Simulation summary

aniline adsorbed on bare Au(111), coverage 0.86 per nm², intact; rev-vdW-DF2 (remark: the same calculation in r2SCAN+rVV10 missed its lab check; the real surface's reconstruction is left out); adsorption energy (negative if bound): -0.94 eV
CH3OH(ads) → CH3O(ads) + H(ads) on HfN(100) with mixed Hf/N termination; harmonic transition-state theory on rev-vdW-DF2 (remark: this method missed its lab check on barriers); log10 of the forward rate constant in s⁻¹ (200 °C): 10.4; log10 of the forward rate constant in s⁻¹ (300 °C): 10.8; log10 of the forward rate constant in s⁻¹ (400 °C): 11.1; log10 of the backward rate constant in s⁻¹ (300 °C, per site at unit coverages): -3.4; log10 of the reaction probability per collision from the gas (300 °C): 0.0
RuAl(110) surface carrying 1.0 F atoms per nm² on its terrace, etch step *Ru + *F → RuF(g) (the Ru is an adatom, and takes F from the terrace), surface area of 1.00 nm² per cell; r2SCAN+rVV10 (remark: r2SCAN+rVV10's magnetism here may be an artefact); Ru-F distance at the transition state (a bond that the reaction forms): 1.97 Å; Al-F distance at the transition state (a bond that the reaction breaks): 2.24 Å; lower bound on the transition state's imaginary frequency: 160 cm-1
bilayer of HfSSe (S-Hf-Se from the bottom) in AbC BaC stacking, stacking listed bottom to top, anions in uppercase; HSE06 on r2SCAN+rVV10 geometries (remark: not checked against measurements); valence band maximum relative to the vacuum above (at Γ): -6.369 eV; share of the valence band maximum on layer 1 from the bottom: 16 %; share of the valence band maximum on layer 2 from the bottom: 84 %; conduction band minimum relative to the vacuum above (at M): -4.907 eV; share of the conduction band minimum on layer 1 from the bottom: 98 %; share of the conduction band minimum on layer 2 from the bottom: 2 %
W [Im-3m], Ar on W's site at the 1/2⟨111⟩ screw dislocation, Burgers vector 1/2⟨111⟩, line along ⟨111⟩, one defect per 8.2 Å of line; DFT (PBEsol) (remark: the same calculation in r2SCAN missed its lab check); binding energy to the dislocation (positive if they attract): 1.47 eV
gaseous TeCl3, name: tellurium trichloride; binary-encounter-Bethe (BEB) theory on Hartree-Fock orbitals with an ωB97M-V threshold (remark: this method missed its lab check); peak total electron-impact ionization cross section: 13.6 Å²
Ge-I, complex of a substitutional In atom and a single vacancy, at the measured lattice, charge 0, spin 1/2, about C2h symmetry, nucleus: In with 6 Ge at 2.87 to 2.90 Å, part of the defect, 2.87 Å from the atom with the most spin; r2SCAN on HSE06 geometries (remark: probably depends on the cell's size; sensitive to the k-mesh; the isotropic part lacks core polarization; in a test radical the isotropic part was over 25% off the all-electron value); isotropic ¹¹⁵In hyperfine coupling a: -100 MHz; axial ¹¹⁵In hyperfine coupling b (A∥ = a + 2b): -6.01 MHz
cubic diamond (C), substitutional Pd atom, charge 0, spin 1, about C3v symmetry, nucleus: C with 4 C at 1.51 to 1.56 Å and 1 Pd at 2.49 Å, 2.49 Å from the atom with the most spin, mean of 3 alike; r2SCAN on HSE06 geometries; net spin on the atom (in its Voronoi cell): -0.005 electrons
amorphous InGaZnO4 with 6.9 OH per nm², band of the W-F stretch of F bonded to W (the higher in wavenumber of 2 such; one mode per cell) at the reacting site before the step O-H* + O-WF5* → (O)2WF4* + HF (earlier: WF6 binds at O-H and loses F as HF), 1.2 nm² cell; r2SCAN+rVV10 (remark: not checked against measurements; one small patch, and a learned potential made the glass); infrared intensity (per cell, field normal to the surface): 68 km/mol
transition state of OH⁻-mediated Al-N bond scission in AlF2(H2O)-NHAl(OH)2(H2O) (an AlN cluster model) in aqueous solution, 3 further explicit waters, etchant at 1 mol/L, hydrolysis; at this point: Al-N breaks; ωB97M-V/SMD//B3LYP-D4; Al-N Wiberg bond order (bond to the leaving group): 0.09; intrinsic atomic orbital charge on the central Al: 1.56 e; intrinsic atomic orbital charge on the leaving N: -1.09 e
single ruthenium adatom at the B-type step edge, with its triangular microfacet, on osmium (0001); transition-state theory on PBEsol with r2SCAN+rVV10's prefactor (remark: the same calculation in r2SCAN+rVV10 missed its lab check on barriers; functionals disagree on its spin); rate per path of hopping along the step's foot (25 °C): 1.8 s⁻¹; rate per path of hopping along the step's foot (100 °C): 440 s⁻¹; rate per path of hopping along the step's foot (250 °C): 240000 s⁻¹; rate per path of hopping along the step's foot (400 °C): 7.9e+06 s⁻¹
bond-breaking step MoOCl3* → MoOCl2* + chlorine adatom on molybdenum (110) with a preadsorbed C2H5 density of 3.6 nm⁻², in-plane cell area 1.12 nm²; RPBE//rev-vdW-DF2 (remark: it may split as it lands; the layer rearranges into a higher form than its reference, and a lower one may exist; further bonds break past the saddle); activation barrier from the adsorbed reactant: 0.19 eV
isolated slab with 6 metal-atom layers built from bulk ferroelectric Pca21 Hf0.5Zr0.5O2 in the (100) orientation, polar along c, Hf and Zr ordered in alternate layers, after adsorption of 2 H2O on each face of the 26 Å² cell; r2SCAN+rVV10 (remark: not checked against measurements; sensitive to the arrangement of H; the k-mesh can miss a band edge); electron affinity (polarization's negative face): 1.95 eV
intermediate in aqueous H2SO5 oxidation of the Si-Si bond of SiH2(OH)-SiH3, a silicon cluster model, 3 further explicit waters, etchant at 1 mol/L, its parts already together, multistep oxidation; at this point: adduct; B3LYP-D4/C-PCM; Si-Si distance (bond to the leaving group): 2.349 Å
wurtzite GaN [P63mc], Rh on Ga's site, charge +2, atom: N with 1 Rh at 1.92 Å and 3 Ga at 2.02 Å, 1.9 Å from the defect; r2SCAN meta-GGA; Bader charge of N (ground state): -1.29 e; change in the Bader charge of N (from the perfect crystal): 0.32 e
amorphous In-Ga-Zn oxide (In:Ga:Zn = 1:2:1), O atom (bonded to 2 In and 1 Zn; 2.93 Å from the defect) at an O vacancy holding one H (charge +1; as H on metal; the missing O was bonded to 2 In, 1 Ga and 1 Zn; nearest metals Zn at 2.0 Å, In at 2.2 Å, In at 2.3 Å, Ga at 2.5 Å and In at 3.3 Å); LAK on r2SCAN geometries (remark: such values missed their lab check; a learned potential made the glass); quadrupole coupling C_Q of ¹⁷O: 4.34 MHz